nonpolar o-phase (Pbcn) HfO2 (100) film with 6 layers of metal ions and vacuum on both sides, indexed on a 4.9 × 5.7 × 5.2 Å cell, with 1 × (O replaced by 2 F) on each face per 30 Å² cell; HSE06 on r2SCAN+rVV10 geometries (remark: not checked against measurements; the k-mesh can miss a band edge); two-surface average ionization energy (IE) 9.50 eV; electron affinity referenced to the mean vacuum level of the two surfaces 3.12 eV; calculated Eg (counting any surface states) 6.39 eV